First-principles data

With r2SCAN+D3(BJ), we obtain for ZrTaSTe3 (P3m1) (-1.5% biaxial strain in the (0001) plane) (remark: doubtful) an energy relative to the unstrained cell of 4.247 meV/atom.

Calculations on Ge₄SeTe₃ (No. 8) (+1.8% [010]/[001] shear strain) with PBEsol yield an energy relative to the unstrained cell of 1.496 meV/atom and a shear stress of 1.070 GPa.

With PET-OMat-S (machine-learned potential), we obtain for Ta₃Rh₅ (No. 65) (+2.4% equibiaxial strain in (010), other strain components zero) an energy relative to the unstrained cell of 26.98 meV/atom and a mean in-plane stress, positive in tension of 11.05 GPa.

Calculations on Ca2AuO2Cl (R-3m) (+1% biaxial strain in the (0001) plane) with LDA yield an energy relative to the unstrained cell of 1.479 meV/atom and a mean in-plane stress, positive in tension of 1.330 GPa.

Calculations on Ta7Pt6 (R-3m) (-1% uniaxial strain along [11-20]) with EAM (force field) yield an energy relative to the unstrained cell of 0.768 meV/atom and a uniaxial stress, positive in tension of -1.404 GPa.

With PBEsol, we obtain for Hg5S2Te3 (I-4m2) (+1.12% shear strain between [001] and [110]) an energy relative to the unstrained cell of 0.187 meV/atom and a shear stress of 0.175 GPa.

With PET-MAD-S 1.6 (machine-learned potential), we obtain for Y₂NBi (No. 129) (+4.5% [100]/[001] shear strain) an energy relative to the unstrained cell of 3.109 meV/atom and a shear stress of 0.988 GPa.

With r2SCAN, we obtain for MoPt₃Cu₂ (No. 123) (biaxial ε∥ = -1%, (001) plane) an energy relative to the unstrained cell of 2.528 meV/atom and a mean in-plane stress, positive in tension of -3.087 GPa.

With r2SCAN, we obtain for SrTiV₂O₈ (No. 164) (biaxial ε∥ = +2.4%, (112̄0) plane) an energy relative to the unstrained cell of 6.143 meV/atom and a mean in-plane stress, positive in tension of 2.951 GPa.

Calculations on K2UO4 (I4/mmm) (+3% biaxial strain in the (100) plane, other dimensions held) with PBEsol yield an energy relative to the unstrained cell of 13.78 meV/atom and a mean in-plane stress, positive in tension of 3.757 GPa.

With rev-vdW-DF2, we obtain for HfSn₄Se₁₀ (No. 164) (biaxial ε∥ = +1.5%, (0001) plane) an energy relative to the unstrained cell of 3.986 meV/atom and a mean in-plane stress, positive in tension of 1.609 GPa.

Calculations on strontium pyrotantalate (Sr₂Ta₂O₇) (No. 36) (+3% equibiaxial strain in (001), other strain components zero) with r2SCAN yield an energy relative to the unstrained cell of 25.24 meV/atom and a mean in-plane stress, positive in tension of 9.386 GPa.

With PET-OMat-S (machine-learned potential), we obtain for brunogeierite (GeFe₂O₄) (-3% equibiaxial strain in (111), other strain components zero) an energy relative to the unstrained cell of 22.70 meV/atom and a mean in-plane stress, positive in tension of -11.46 GPa.

With PET-OMAD-S (machine-learned potential), we obtain for La2Al2Pb3Ge (P3m1) (-0.8% uniaxial strain along [11-20]) an energy relative to the unstrained cell of 0.056 meV/atom and a uniaxial stress, positive in tension of -0.164 GPa.

Calculations on Ir₇Pt (No. 42) (+1.5% uniaxial deformation along [001]) with GFN1-xTB (tight binding) yield an energy relative to the unstrained cell of 2.812 meV/atom and a uniaxial stress, positive in tension of 3.303 GPa.

Calculations on Nb₃HfO₈ (No. 47) (-2% uniaxial deformation along [100]) with PET-OMAD-S (machine-learned potential) yield an energy relative to the unstrained cell of 3.429 meV/atom and a uniaxial stress, positive in tension of -4.686 GPa.

With PET-OMat-S (machine-learned potential), we obtain for Sn₄Se₃Te (No. 65) (biaxial ε∥ = +1.2%, (010) plane) an energy relative to the unstrained cell of 3.070 meV/atom and a mean in-plane stress, positive in tension of 1.367 GPa.

Calculations on AgPtB (No. 164) (-2% uniaxial deformation along [112̄0]) with r2SCAN yield an energy relative to the unstrained cell of -1.491 meV/atom and a uniaxial stress, positive in tension of -1.016 GPa.

With SevenNet-l3i5 (machine-learned potential), we obtain for Cu₂CdIn₂Se₅ (No. 8) (biaxial ε∥ = -1.6%, (001) plane) an energy relative to the unstrained cell of 2.481 meV/atom and a mean in-plane stress, positive in tension of -0.952 GPa.

Calculations on MgPbSnTe₃ (No. 156) (+1.5% uniaxial deformation along [0001]) with r2SCAN yield an energy relative to the unstrained cell of 1.081 meV/atom and a uniaxial stress, positive in tension of 0.768 GPa.

Calculations on Ba2La2Cu2Se3S3 (Pm) (+4.5% biaxial strain in the (001) plane) with PET-MAD-S 1.6+D3(BJ) (machine-learned potential) yield an energy relative to the unstrained cell of 30.69 meV/atom and a mean in-plane stress, positive in tension of 3.628 GPa.

Calculations on Rb₂AgTlF₆ (No. 12) (+2% uniaxial deformation along [100]) with PET-OMAD-S (machine-learned potential) yield an energy relative to the unstrained cell of 0.592 meV/atom and a uniaxial stress, positive in tension of 0.537 GPa.

Calculations on 4H-zinc(II) sulfide (No. 186) (+1% equibiaxial strain in (112̄0), other strain components zero) with HSE06 (remark: doubtful: the reference from which the result counts may be unsound) yield an energy relative to the unstrained cell of 1.955 meV/atom.

With PET-OMAD-S (machine-learned potential), we obtain for VCuAl (P4/nmm) (-1% biaxial strain in the (100) plane) an energy relative to the unstrained cell of 1.087 meV/atom and a mean in-plane stress, positive in tension of -1.290 GPa.